{"compound": "the gas-phase dissociation GeF2(OH) → GeF(OH) + F", "method": "ωB97M-V//ωB97X-D3(BJ)", "remark": "not checked against measurements", "bond dissociation energy (BDE) at 0 K [eV]": 2.86}
{"compound": "bare Ru(0001)", "system": "reaction Si(nPr)Cl3 → SiC3H7Cl* + Cl* + Cl* (in which further bonds part too; Si(nPr)Cl3 = trichloro(propyl)silane), 1.01 nm² cell", "method": "r2SCAN+rVV10", "remark": "this method missed its lab check on barriers", "ETS − EIS, with the adsorbed state as initial state (IS) [eV]": 0.38, "ETS − E(separated reactants) [eV]": -0.73}
{"compound": "wurtzite ZnO", "space_group": "P63mc", "method": "DFT-PBEsol", "shortest Zn–O distance around Zn (×4) [angstrom]": 1.97, "Zn–O stretching force constant for the 4 nearest O neighbors [eV/Å²]": 5.6}
{"compound": "exit-channel complex of the gas-phase WF6 + SiH(NH2)3 → WHF5 + SiF(NH2)3 reaction", "system": "singlet; second reactant: a molecular model of a hydride on nitride; surface modeled: silicon nitride", "method": "PBE0-D3(BJ)//ωB97X-D3(BJ)", "remark": "not checked against measurements", "298 K enthalpy referenced to the isolated reactants [kJ mol⁻¹]": -91.1}
{"compound": "clean Si(001)-(2×1) surface", "system": "reaction GeH3SiH3(g) → GeH3* + SiH3* (dissociative adsorption; the two halves go to opposite ends of two neighbouring dimers) at whichever two nearby dimer atoms give the lowest path (bare Si and bare Si), 2.36 nm² cell", "method": "transition-state theory on r2SCAN+rVV10", "remark": "this method missed its lab check on barriers; other bonds change too", "log10 of the surface reaction rate constant in s⁻¹, starting from the adsorbed state, at 800 °C": 10.7, "log10 of the surface reaction rate constant in s⁻¹, starting from the adsorbed state, at 1000 °C": 11.0}
{"compound": "surface decomposition of SiF2I2* to SiFI2* + F* on the Si termination of tetragonal-phase MoSi2(112)", "method": "RPBE//rev-vdW-DF2", "remark": "the reactant is unbound in this method, so this means little", "activation energy from the adsorbed reactant [eV]": 1.13}
{"compound": "gaseous SeHF", "system": "name: fluorohydridoselenium", "method": "r2SCAN-D4//ωB97X-D3(BJ)", "remark": "this method's mean absolute error is over its lab check's limit", "EA_ad [eV]": 1.32}
{"compound": "vacancy-compensated Al-doped Pca2₁ Hf0.5Zr0.5O2, Al on 6.25% of cation sites and vacancies on 1.56% of O sites", "system": "(001) film at -1% biaxial strain, one quasi-random Hf15Zr15Al2O63 cell, uniform polarization reversal with the polar and spacer layers swapping roles", "method": "DFT-r2SCAN", "remark": "the same calculation in r2SCAN+rVV10 missed its lab check; real films switch at far lower fields", "homogeneous-switching coercive field from the path's steepest slope, forward [MV/cm]": 8.9, "Ec (intrinsic, max. path slope, backward) [MV/cm]": 4.9}
{"compound": "α-As2Te3", "system": "interstitial silicon (Si(i)), with the pure elements as reservoirs", "method": "r2SCAN+rVV10 with HSE06 band edges", "remark": "a lower state may be missing; not checked against measurements", "formation energy (EF = Eg/2) [eV]": 0.79, "equilibrium charge state for a mid-gap Fermi level [e]": 2}
{"compound": "alpha-Ga2O3", "method": "r2SCAN + Boltzmann transport (3- and 4-phonon and isotope scattering)", "remark": "not checked against measurements", "in-plane (⊥ c) lattice thermal conductivity at 300 K [W/m·K]": 16.0, "phonon thermal conductivity parallel to the c-axis at T = 300 K [W/m·K]": 17.0, "lab value": "Ga2O3 (β, C2/m): thermal conductivity 21 W/(m K)"}
{"compound": "reduced-density amorphous InGaZnO4 (ρ = 4.75 g cm⁻³)", "system": "O atom (bonded to 2 In and 2 Zn; 3.47 Å from the defect) at an O vacancy (charge +2; the missing O was bonded to 1 In, 1 Ga and 1 Zn; nearest metals Ga at 2.1 Å, In at 2.5 Å, Zn at 2.5 Å, In at 3.3 Å and Ga at 3.4 Å)", "method": "DFT-r2SCAN", "remark": "such values missed their lab check; a learned potential made the glass", "¹⁷O quadrupole coupling constant (C_Q) [MHz]": 2.47, "asymmetry parameter η of the electric field gradient tensor": 0.38}
{"compound": "amorphous SiO2 with a surface OH density of 4.1 nm⁻²", "system": "band of the rock of CH3 bonded to C (mixed with the C-C stretch of CH3 bonded to C; the higher in wavenumber of 2 such; 2 modes per cell) at the reacting site after the step O-H* + O-Hf(NEtMe)3* → (O)2Hf(NEtMe)2* + HNEtMe (earlier: Hf(NEtMe)4 binds at O-H and loses NEtMe as HNEtMe), 1.5 nm² cell", "method": "DFT-PBEsol", "remark": "such values missed their lab check in r2SCAN+rVV10; one small patch, and a learned potential made the glass; the product may have lower forms", "intensity-weighted harmonic frequency ΣI_iω_i/ΣI_i [cm⁻¹]": 1048}
{"compound": "hydroxylated α-Al2O3(0001) slab with 15.3 bridging OH per nm² of surface", "system": "ordered monolayer of the aminosilane C10H17NSi (O-H* + R-SiMe2(NMe2) → O-SiMe2R* + HNMe2, R = phenyl)", "method": "rev-vdW-DF2", "remark": "this kind of calculation missed its lab check; at one density or more, includes a rearrangement of the surface", "coverage Γ of lowest E per molecule (tested at 2.04, 2.56 and 3.41) [molecules/nm²]": 2.04}
{"compound": "gaseous WO2⁻", "system": "doublet, anion of: tungsten dioxide", "method": "ωB97X-D3(BJ)", "harmonic wavenumber of normal mode 1 of 3 in order of increasing frequency [cm⁻¹]": 266, "harmonic wavenumber of normal mode 2 of 3 in order of increasing frequency [cm⁻¹]": 929, "harmonic wavenumber of normal mode 3 of 3 in order of increasing frequency [cm⁻¹]": 1001}
{"compound": "third transition state in the aqueous cleavage of the Si-Si bond of SiH2(OH)-SiF3 (a cluster model of silicon) by HF", "system": "3 further explicit waters, etchant at 1 mol/L, associative path; at this point: Si-O forms and H transfer", "method": "ωB97M-V/SMD//B3LYP-D4", "q_IAO(central Si) [e]": 1.44, "q_IAO(leaving Si) [e]": 1.36}
{"compound": "pair of neutral P and Fe atoms in vacuum", "system": "lowest electronic state found, spin-unrestricted", "method": "scalar-relativistic Hartree-Fock", "remark": "unlike r2SCAN's", "number of excess majority-spin electrons at a distance of 0.9 Å": 3, "number of excess majority-spin electrons at a distance of 1 Å": 5, "number of excess majority-spin electrons at a distance of 1.1 Å": 5, "number of excess majority-spin electrons at a distance of 1.2 Å": 5, "number of excess majority-spin electrons at a distance of 1.3 Å": 5, "number of excess majority-spin electrons at a distance of 1.4 Å": 5}
{"compound": "dissociation of adsorbed cyclo[CCCHCHCHCH] into cyclo[CCCCHCHCH]* and H* on Rh(211)", "method": "r2SCAN+rVV10//rev-vdW-DF2", "remark": "not checked against measurements; the slab's lower magnetic state isn't used", "ΔEr (each adsorbed species calculated separately) [eV]": 0.26}
{"compound": "N2(ads) on Si-terminated TiSi2(111), C54 phase", "method": "detailed balance with unit sticking on rev-vdW-DF2", "remark": "this method missed its lab check on binding energies", "log₁₀ of the desorption rate coefficient in s⁻¹ at 200 °C": 12.2, "log₁₀ of the desorption rate coefficient in s⁻¹ at 300 °C": 12.7, "log₁₀ of the desorption rate coefficient in s⁻¹ at 400 °C": 13.1}
{"compound": "elementary step SiH2I2* → SiH2I* + I* at the Co/Si-terminated (100) surface of CoSi", "method": "harmonic transition-state theory on rev-vdW-DF2", "remark": "this method missed its lab check on barriers; it probably has a faster way to split", "log10(k_rev/s⁻¹) at 300 °C, per site at unit coverages": 7.4, "log10 of the reaction probability per gas-surface collision at 300 °C": 0.0}
{"compound": "amorphous Al3O3N", "system": "reaction Al-O + H2O → Al-OH + H-O of one molecule with one Al-O bond, at one 1.85 Å bond picked for a low transition state, with the attacked Al bonded to 4 O and 1 N, and the leaving O to 3 Al at angles of 132° and 139° to the bond, in the product", "method": "r2SCAN+rVV10", "remark": "a learned potential made the glass; other bonds change too", "Al–O distance (attacked atom to leaving atom) [angstrom]": 2.43, "Al···O separation of the attacked centre and the guest molecule's O [angstrom]": 2.01, "separation between the incoming molecule's O and the transferred H [angstrom]": 3.25, "O(leaving)–H(transferred) distance [angstrom]": 0.99}
{"compound": "EtSH adsorbed on chlorinated monoclinic HfO2(-111), with 2.3 terminal Cl and 6.9 bridging Cl per nm²", "system": "coverage 0.76 per nm², intact", "method": "RPA@PBEsol//r2SCAN+rVV10", "remark": "not checked against measurements", "adsorption energy (negative if bound) [eV]": -0.31}
{"compound": "the reaction CH3CH2CH2CH* → CH3CH2CH2C* + H* on Si-terminated NbSi2(10-12)", "method": "rev-vdW-DF2", "remark": "this method missed its lab check", "activation energy from the adsorbed reactant [eV]": 0.49}
{"compound": "unmodified WO3(001) in the monoclinic phase", "system": "ordered monolayer of the thiol C2H6S (R-SH → RS* + H*, R = ethyl, H* on a surface anion), 1.84 molecules per nm², 1 per cell", "method": "r2SCAN+rVV10 on rev-vdW-DF2 geometries", "remark": "not checked against measurements; protons moved, so the layer isn't quite the equation's product", "ΔE_rxn per molecule (vs uncoated surface + gas, negative if favourable) [eV]": -1.14}
{"compound": "gaseous Al(vinyl)⁻", "system": "doublet, anion of: vinylaluminium", "method": "ωB97X-D3(BJ)", "remark": "more diffuse functions might bind the anion more; the ion is at best metastable", "Hirshfeld charge q(Al) [e]": -0.47, "q_Hirshfeld(vinyl) [e]": -0.53, "Hirshfeld atomic spin population of aluminum": 0.77, "Hirshfeld spin density on the vinyl ligand": 0.23}
{"compound": "dissociation of adsorbed O2 into 2 adsorbed O atoms on Ir(111) at an EtCp coverage of 1.9 nm⁻²", "system": "1.61 nm² cell", "method": "harmonic transition-state theory on optB88-vdW//rev-vdW-DF2", "remark": "the same calculation in rev-vdW-DF2 missed its lab check on clean surfaces' barriers", "log10 k_fwd (s⁻¹) at 200 °C": 12.3, "log10 k_fwd (s⁻¹) at 300 °C": 12.4, "log10 k_fwd (s⁻¹) at 400 °C": 12.5, "log10(k_rev/s⁻¹) at 300 °C, per site at unit coverages": -7.6}
{"compound": "gas-phase reaction BH2 → BH + H", "method": "a collision-limit estimate on PBE0-D3(BJ)", "remark": "not checked against measurements", "upper limit of log10 k∞ (k∞ in s⁻¹) at 200 °C": -24.6, "upper limit of log10 k∞ (k∞ in s⁻¹) at 300 °C": -17.6, "upper limit of log10 k∞ (k∞ in s⁻¹) at 400 °C": -12.7}
{"compound": "gas-phase reaction Mg(OEt)2 + NH3 → Mg(NH2)(OEt) + EtOH", "method": "r2SCAN-D4//PBE0-D3(BJ)", "remark": "not checked against measurements; the saddle lies below the separated products; the reactants first form a complex; the barrier from the reactants' complex may be much higher", "enthalpy of activation, ΔH‡, at T = 298 K for a single step, with separated reactants as the zero of enthalpy [kJ mol⁻¹]": -44.3}
{"compound": "a-InGaZnO (In:Ga:Zn = 4:2:3)", "system": "Zn atom (neighbours O at 1.90, 1.97, 2.00 and 2.06 Å; nearest metal Zn at 3.18 Å; 2.22 Å from the defect) at interstitial H (charge +1; as a hydroxyl; nearest metals Zn at 2.2 Å, Zn at 2.6 Å, In at 2.6 Å, In at 2.7 Å and In at 2.8 Å)", "method": "r2SCAN ΔSCF", "remark": "not checked against measurements; a learned potential made the glass; without the cell's charged background, about 0.2 eV higher per unit of positive charge", "Zn 2p core-level binding energy shift relative to the Zn average in the defect-free film [eV]": 0.03}
{"compound": "wurtzite GaN with Sc on 25% of the cation sites, with the dopants filling whole columns along c", "system": "stress-free, Ga36Sc12N48 cell", "method": "DFT-PBEsol", "remark": "the same calculation in r2SCAN+rVV10 missed its lab check", "ε∞ (E ⊥ c)": 6.17, "εzz^∞ (z ∥ c)": 6.28}
{"compound": "the reaction 1/2 [Al(N(CH3)2)3]2(g) + RhCp(CO)2(g) → RhAl(s) + CpH(g) + 3 CH3NCH2(g) + 2 CO(g) + H2(g)", "method": "rev-vdW-DF2", "remark": "this method missed its lab check, putting depositions too far uphill", "electronic energy of reaction [eV]": 4.50, "ΔG_rxn (200 °C, each gas at 1 bar) [eV]": -0.12, "ΔG_rxn (300 °C, each gas at 1 bar) [eV]": -0.96, "ΔG_rxn (400 °C, each gas at 1 bar) [eV]": -1.79}
{"compound": "unimolecular gas-phase decomposition of Al(SiH3)Cl to AlCl + SiH3", "method": "r2SCAN-D4//ωB97X-D3(BJ)", "remark": "not checked against measurements", "bond dissociation energy (BDE) at 0 K [eV]": 1.20}
{"compound": "H2Se adsorbed on hydroxylated monoclinic ZrO2(-111), with 4.5 bridging OH per nm²", "system": "coverage 0.75 per nm², intact", "method": "RPBE-D3//r2SCAN+rVV10", "remark": "not checked against measurements; at best metastable, as a reacted form is lower in r2SCAN+rVV10", "adsorption energy (negative if bound) [eV]": -0.58}